Task: estimate the r²SCAN + spin-orbit coupling + Boltzmann transport with a constant relaxation time result for K4Au7Ge2 (space group R-3m) (r2SCAN structure) (remark: the same calculation in r2SCAN missed its lab check on Hall coefficients for a constant mean free path).
Answer: ordinary low-field Hall coefficient RH for B ∥ a at 295 K (negative for electrons) -2.27 ×10⁻¹⁰ m³/C, low-field ordinary Hall coefficient RH at 295 K for B ∥ c -26.9 ×10⁻¹⁰ m³/C and directional mean of the ordinary Hall coefficient for ωcτ ≪ 1 at 295 K (RH < 0 for electrons) -10.5 ×10⁻¹⁰ m³/C

Task: estimate the PBEsol + Boltzmann transport with a constant mean free path result for L12 Pt3In (space group Pm-3m) (r2SCAN structure) (remark: the same calculation in r2SCAN missed its lab check).
Answer: initial slope dρ_H/dB of the ordinary Hall resistivity at 295 K (negative if electron-like) 2.33 ×10⁻¹⁰ m³/C

Q: What does r²SCAN + spin-orbit coupling + Boltzmann transport with a constant relaxation time give for monoclinic LaPt2Ge2 (space group P21/c, no. 14) (r2SCAN-relaxed structure, b < c < a) (remark: the same calculation in r2SCAN missed its lab check on Hall coefficients for a constant mean free path; so anisotropic that a polycrystal's value can lie far from the mean)?
A: The directional mean of the ordinary Hall coefficient for ωcτ ≪ 1 at 295 K (RH < 0 for electrons) is -1.13 ×10⁻¹⁰ m³/C.

Q: What does r²SCAN + spin-orbit coupling + Boltzmann transport with a constant relaxation time give for Zr5AlPb3 intermetallic (space group P63/mcm, no. 193) (r2SCAN-relaxed structure) (remark: the same calculation in r2SCAN missed its lab check on Hall coefficients for a constant mean free path; the mean Hall coefficient's sign depends on the scattering that is assumed; so anisotropic that a polycrystal's value can lie far from the mean)?
A: The ordinary low-field Hall coefficient RH for B ∥ a at 295 K (negative for electrons) is -0.909 ×10⁻¹⁰ m³/C, the low-field ordinary Hall coefficient RH at 295 K for B ∥ c is 6.35 ×10⁻¹⁰ m³/C and the directional mean of the ordinary Hall coefficient for ωcτ ≪ 1 at 295 K (RH < 0 for electrons) is 1.51 ×10⁻¹⁰ m³/C.

Task: estimate the PBEsol + Boltzmann transport with a constant mean free path result for LaMgGa intermetallic (space group P-62m, no. 189) (r2SCAN-relaxed structure) (remark: the same calculation in r2SCAN missed its lab check; so anisotropic that a polycrystal's value can lie far from the mean).
Answer: ordinary low-field Hall coefficient RH for B ∥ a at 295 K (negative for electrons) -60.6 ×10⁻¹⁰ m³/C, low-field ordinary Hall coefficient RH at 295 K for B ∥ c 35.7 ×10⁻¹⁰ m³/C and directional mean of the ordinary Hall coefficient for ωcτ ≪ 1 at 295 K (RH < 0 for electrons) -28.5 ×10⁻¹⁰ m³/C

Task: estimate the r²SCAN + Boltzmann transport with a constant relaxation time result for hafnium diarsenide (space group Pnma, no. 62) (DFT-r2SCAN optimised structure, b0 < a0 < c0) (remark: this method missed its lab check on Hall coefficients for a constant mean free path; a component's sign depends on the scattering that is assumed; so anisotropic that a polycrystal's value can lie far from the mean).
Answer: ordinary low-field Hall coefficient RH for B ∥ a at 295 K (negative for electrons) 87.7 ×10⁻¹⁰ m³/C, low-field Hall coefficient R0 for H ∥ b at T = 295 K -6.26 ×10⁻¹⁰ m³/C, low-field ordinary Hall coefficient RH at 295 K for B ∥ c 34.5 ×10⁻¹⁰ m³/C and directional mean of the ordinary Hall coefficient for ωcτ ≪ 1 at 295 K (RH < 0 for electrons) 38.7 ×10⁻¹⁰ m³/C

Q: What does LAK + Boltzmann transport with a constant mean free path give for Y2Pt (space group Pnma) (r2SCAN structure, axes b < a < c) (remark: the same calculation in r2SCAN missed its lab check; so anisotropic that a polycrystal's value can lie far from the mean)?
A: The ordinary low-field Hall coefficient RH for B ∥ a at 295 K (negative for electrons) is -1.69 ×10⁻¹⁰ m³/C, the low-field Hall coefficient R0 for H ∥ b at T = 295 K is -5.71 ×10⁻¹⁰ m³/C, the low-field ordinary Hall coefficient RH at 295 K for B ∥ c is 3.90 ×10⁻¹⁰ m³/C and the directional mean of the ordinary Hall coefficient for ωcτ ≪ 1 at 295 K (RH < 0 for electrons) is -1.17 ×10⁻¹⁰ m³/C.

Q: What does HSE06 + Boltzmann transport with a constant mean free path give for CsHg2 intermetallic (space group Imma, no. 74) (r2SCAN-optimized geometry with lattice parameters a < b < c) (remark: the same calculation in r2SCAN missed its lab check; a component's sign depends on the scattering that is assumed)?
A: The ordinary low-field Hall coefficient RH for B ∥ a at 295 K (negative for electrons) is -2.95 ×10⁻¹⁰ m³/C, the low-field Hall coefficient R0 for H ∥ b at T = 295 K is -2.50 ×10⁻¹⁰ m³/C, the low-field ordinary Hall coefficient RH at 295 K for B ∥ c is 3.73 ×10⁻¹⁰ m³/C and the directional mean of the ordinary Hall coefficient for ωcτ ≪ 1 at 295 K (RH < 0 for electrons) is -0.572 ×10⁻¹⁰ m³/C.

Task: estimate the PBEsol + Boltzmann transport with a constant relaxation time result for MoZn7 intermetallic (space group Fm-3m, no. 225) (r2SCAN-relaxed structure) (remark: the same calculation in r2SCAN missed its lab check on Hall coefficients for a constant mean free path).
Answer: initial slope dρ_H/dB of the ordinary Hall resistivity at 295 K (negative if electron-like) -6.69 ×10⁻¹⁰ m³/C

Task: estimate the r²SCAN + Boltzmann transport with a constant mean free path result for SrPt3Al2 intermetallic (space group P6/mmm, no. 191) (r2SCAN-relaxed structure) (remark: this method missed its lab check; the bands' parts of the mean Hall coefficient nearly cancel, so unequal scattering could change even its sign; so anisotropic that a polycrystal's value can lie far from the mean).
Answer: ordinary low-field Hall coefficient RH for B ∥ a at 295 K (negative for electrons) 4.16 ×10⁻¹⁰ m³/C, low-field ordinary Hall coefficient RH at 295 K for B ∥ c -8.45 ×10⁻¹⁰ m³/C and directional mean of the ordinary Hall coefficient for ωcτ ≪ 1 at 295 K (RH < 0 for electrons) -0.043 ×10⁻¹⁰ m³/C

Q: What does r²SCAN + Boltzmann transport with a constant relaxation time give for RbCu4S3 (rubidium copper sulfide) (space group P4/mmm, no. 123) (r2SCAN-relaxed structure) (remark: this method missed its lab check on Hall coefficients for a constant mean free path; so anisotropic that a polycrystal's value can lie far from the mean)?
A: The ordinary low-field Hall coefficient RH for B ∥ a at 295 K (negative for electrons) is 7.66 ×10⁻¹⁰ m³/C, the low-field ordinary Hall coefficient RH at 295 K for B ∥ c is 3.88 ×10⁻¹⁰ m³/C and the directional mean of the ordinary Hall coefficient for ωcτ ≪ 1 at 295 K (RH < 0 for electrons) is 6.40 ×10⁻¹⁰ m³/C.

Task: estimate the r²SCAN + Boltzmann transport with a constant relaxation time result for LaRhIn5 intermetallic (space group P4/mmm, no. 123) (r2SCAN-relaxed structure) (remark: this method missed its lab check on Hall coefficients for a constant mean free path).
Answer: ordinary low-field Hall coefficient RH for B ∥ a at 295 K (negative for electrons) 1.36 ×10⁻¹⁰ m³/C, low-field ordinary Hall coefficient RH at 295 K for B ∥ c -3.82 ×10⁻¹⁰ m³/C and directional mean of the ordinary Hall coefficient for ωcτ ≪ 1 at 295 K (RH < 0 for electrons) -0.367 ×10⁻¹⁰ m³/C